Computed values

Task: estimate the r2SCAN+rVV10 result for C₁₅HClF₁₀N₂O₂ [#36].
Answer: mean Bader basin volume (C) 7.6 Å³, mean Bader basin volume (H) 4.9 Å³, mean Bader basin volume (O) 17.7 Å³, mean Bader basin volume (N) 10.6 Å³, mean Bader basin volume (Cl) 27.0 Å³ and mean Bader basin volume (F) 15.4 Å³

Task: estimate the r2SCAN result for CsGeON [#29].
Answer: electrons per atom (filled shells, Cs 5p) 5.9, band centre from the valence band top (filled shells, Cs 5p) -7.59 eV, electrons per atom (filled shells, Ge 4s) 0.7, band centre from the valence band top (filled shells, Ge 4s) -8.17 eV, electrons per atom (filled shells, Ge 4p) 1.2 and band centre from the valence band top (filled shells, Ge 4p) -3.87 eV

Q: What does r2SCAN give for RhGa5 [I4/mcm]?
A: The interband ε2 (3 eV) is 22 and the interband ε2 (5 eV) is 8.3.

Task: estimate the r2SCAN result for NaScSi2O6 [C2/c].
Answer: electrons per atom (filled shells, Sc 3d) 1.2, band centre from the valence band top (filled shells, Sc 3d) -2.69 eV, electrons per atom (filled shells, Si 3p) 0.9, band centre from the valence band top (filled shells, Si 3p) -4.19 eV, electrons per atom (filled shells, O 2p) 5.1 and band centre from the valence band top (filled shells, O 2p) -2.37 eV